{"formula": "H2I4NdTb", "sg": "No. 187", "xc": "r²SCAN+rVV10", "valence-band separation E_v1 − E_v2 [eV]": 0.25}